- corundum (alumina), complex of an O monovacancy and a substitutional Ge impurity at the Al site, charge -1, atom: O with 3 Al at 1.78 to 1.89 Å and 1 Ge at 2.14 Å, 2.1 Å from the defect: PBEsol ΔSCF on r2SCAN geometries (remark: such values missed their lab check) core-level O 1s binding-energy shift (relative to the perfect crystal) -1.42 eV
- atomic Ru adsorbed on Ru(0001): RPBE//rev-vdW-DF2 (remark: the same calculation in rev-vdW-DF2 missed its lab check) formation energy (against Ru(s)) 1.24 eV
- gas-phase dissociative ionization e⁻ + AlMe2(OMe) → AlMe(OMe) + CH3⁺ + 2 e⁻: B2GP-PLYP-D3(BJ)//ωB97X-D3(BJ) (remark: not checked against measurements) thermochemical threshold energy at 0 K 13.21 eV
- Ga dangling bond with two Sb and one O back-bond near the Al₂O₃/Ga-terminated GaSb(001) interface, 0.2 Å into the GaSb from interface 1, the upper cation-terminated (001) face of GaSb against Al2O3, total charge 0, reaction: Ga• + H2 → Ga-H + H: RPBE (remark: one path at one site in one model; the released atom ends up bonded, not free; the products have a lower arrangement; not checked against measurements) energy of the final state relative to the neutral dangling bond alone and H2 in the gas 1.31 eV
- isolated Ne⁰–Pd⁰ atom pair, spin-polarized (unrestricted), lowest state found: scalar-relativistic r2SCAN (remark: spin-contaminated, so the true ground state's may differ) net number of unpaired spins (0.6 Å apart) 0.00
- amorphous In-Ga-Zn oxide (In:Ga:Zn = 1:4:1), O atom (bonded to 2 Ga and 1 Zn; 2.64 Å from the defect) at interstitial H (charge +1; as a hydroxyl; nearest metals In at 2.4 Å, Ga at 2.5 Å, Ga at 2.6 Å, Ga at 2.8 Å and Ga at 3.0 Å): r2SCAN (remark: not checked against measurements; a learned potential made the glass; without the cell's charged background, about 0.2 eV higher per unit of positive charge; with the core hole its sign may differ) initial-state O 1s binding-energy shift (relative to its element's mean in the defect-free film) -0.09 eV, initial-state O 1s binding-energy shift (relative to the same atom without the defect) 0.23 eV
- ordered inverse spinel zinc orthostannate (P4₁22), Al interstitial: r2SCAN with HSE06 band edges (remark: a lower state may be missing; a further charge may be stable) lowest stable charge 2 e
- InP (F-43m), C on P's site at the intrinsic stacking fault on (111), charge -1: HSE06 on r2SCAN geometries (VASP) (remark: not checked against measurements; uncertain by about 0.005 eV from the potential step across the fault) segregation energy (on the site nearest the fault plane, negative if bound, from the side of the polar fault on which the guest's energy is lower) 0.029 eV, segregation energy (on the lowest site near the fault, negative if bound, from the side of the polar fault on which the guest's energy is lower) 0.006 eV
- InGaZnO₄ (amorphous, low density, 4.75 g/cm³), Zn atom (bonded to 4 O; to 5 O without the defect; 1.85 Å from the defect) at an O vacancy (charge 0; the missing O was bonded to 2 In, 1 Ga and 1 Zn; nearest metals Zn at 1.8 Å, Ga at 1.9 Å, In at 2.6 Å, In at 2.6 Å and Ga at 3.3 Å): r2SCAN (remark: such values missed their lab check; a learned potential made the glass) quadrupole coupling C_Q of ⁶⁷Zn 15.6 MHz, field-gradient asymmetry η 0.33
- Si(100)-(2×1), with one F on each dimer atom, etch step (*Si)2(*SiF)SiF + HF(g) → (*Si)(*SiF)SiF2 + *SiH (HF breaking the Si-Si back bond; doped with P; P in place of a subsurface Si, two bonds from the site), 1.18 nm² cell: HSE06-D3(BJ)//r2SCAN+rVV10 (remark: not checked against measurements; a state is metallic, and so sensitive to the k-mesh; for very heavy doping, and the dopant's effect is uncertain by about 0.1 eV; its electronic state is in doubt) reaction energy (from the separated reactants to the product) -0.39 eV
- gaseous Nb(NH2), name: amidoniobium: ωB97M-V without VV10//ωB97X-D3(BJ) (remark: not checked against measurements) mean static electronic polarizability 15.0 Å³
- isolated Ir adatom at the A step of stepped Cu(111) (square microfacet): r2SCAN+rVV10 (remark: this method missed its lab check on barriers; the adatom is metastable, as it's lower once it enters or rearranges the surface) hopping barrier on the upper terrace 0.137 eV, hopping barrier along the step's foot 0.624 eV, barrier for descending the step by a hop, from its upper edge 1.211 eV, Ehrlich-Schwoebel barrier by a hop (descent saddle less terrace saddle) 0.875 eV, barrier for descending the step by exchange, from its upper edge 0.017 eV, Ehrlich-Schwoebel barrier by exchange (descent saddle less terrace saddle) -0.319 eV
- titanium disilicide (Fddd), Mn replacing Ti at a stacking fault with (001) fault plane, fault vector 1/4[110], cell axes ordered b < a < c: r2SCAN Bader charge of Mn (on the site nearest the fault plane) 0.38 e, distance from Mn to its nearest atom (on the site nearest the fault plane) 2.506 Å, Bader charge of Mn (far from the fault) 0.38 e, distance from Mn to its nearest atom (far from the fault) 2.5 Å, relaxation volume (far from the fault) -5.4 Å³
- CH₃CO* → CH₃* + CO* on Mo(110): rev-vdW-DF2 (remark: this method missed its lab check) activation barrier from the adsorbed reactant 1.37 eV
- otherwise clean GaN(10-10), reaction CH3* + H* → CH4(g) (recombinative desorption) at two bonded surface atoms (Sc-CH3 and N-H), 1.32 nm² cell: RPBE//r2SCAN+rVV10 (remark: not checked against measurements) reaction energy (to the separated products) 0.14 eV
- aqueous cleavage of the Si-O bond of Si(OH)2F-OSi(OH)3 (a cluster model of SiO2) by water (helped by acetic acid), 1 M etchant, 3 more waters treated explicitly, associative channel: ωB97M-V/C-PCM//B3LYP-D4 (remark: this method missed its lab check) Gibbs energy of the reactant complex relative to the separated reactants (25 °C) 6.0 kJ/mol, Gibbs energy of the first transition state relative to the separated reactants (Si-O forms, 25 °C) 37.0 kJ/mol, Gibbs energy of the first intermediate relative to the separated reactants (adduct, 25 °C) 35.8 kJ/mol, Gibbs energy of the second transition state relative to the separated reactants (2 H transfers, 25 °C) 59.8 kJ/mol, Gibbs energy of the second intermediate relative to the separated reactants (adduct, 25 °C) 45.3 kJ/mol, Gibbs energy of the third transition state relative to the separated reactants (Si-O breaks, 25 °C) 58.7 kJ/mol
- interstitial H in amorphous In-Ga-Zn oxide (In:Ga:Zn = 2:3:1), mean over sites: HISS (remark: a learned potential made the glass; not checked against measurements) transition level below conduction band (+1/-1, counting only the hydride at -1) -0.48 eV
- tungsten disilicide (I4/mmm), C11b-type, sheared along [100] on the (001) plane, remaining stresses relaxed to zero: RPBE true shear stress (at 21% shear strain) 33.6 GPa
- additional copper atom in the amorphous W₂N matrix, geometry-optimized from the largest cavities, site average: PBEsol on r2SCAN geometries (remark: not checked against measurements; a learned potential made the glass; the glass settled further at some sites) solution energy (against bulk Cu) 0.68 eV
- ClF₃ on 4H-SiC(0001) terminated by one H atom per surface Si atom, coverage 1.02 per nm², reacted: split into FCl (unbound) and 2 × F (on Si), 2 Cl-F bonds opened: ωB97M-V//r2SCAN+rVV10 (remark: not checked against measurements; other products may be lower) reactive adsorption energy from the gas (negative if exothermic) -7.18 eV
- α-cristobalite SiO₂(101) surface with 4.9 single silanol groups per nm², C atom (in C2H2; bonded to H and C, and to O of the surface) of reacted C2H2 (turned into C2H3O (with OH from the slab, on Si)), coverage 0.61 × 10¹⁴ cm⁻²: r2SCAN+rVV10 (remark: other products may be lower) bond length C-H 1.09 Å, bond length C-C 1.34 Å, bond length C-O (to the surface) 1.36 Å, height above the adsorbate-free surface's top heavy atom 1.0 Å
- aluminum on gallium's site with extra fluorine near the interface of amorphous SiO₂ on amorphous InGaZnO₄, model 2, 2.3 Å into the a-InGaZnO₄ from interface 1: r2SCAN (remark: one site in one model; includes a wider rearrangement of the stack; its depth differs with its charge; not checked against measurements) binding energy (positive if bound) relative to a free F atom (Fermi level at the VBM of amorphous InGaZnO4) 2.64 eV
- gaseous [MgBr2]2, name: magnesium dibromide dimer: ωB97M-V without VV10//ωB97X-D3(BJ) (remark: not checked against measurements) mean static electronic polarizability 18.7 Å³
- reaction CH3* → CH2* + H* on Al-terminated RuAl(100) precovered with 7.4 CH3 per nm², simulation cell of 1.07 nm² in the surface plane: RPBE//rev-vdW-DF2 reverse activation barrier from the separately adsorbed products 0.98 eV, energy of the transition state less that on the clean surface, both relative to the gas 0.85 eV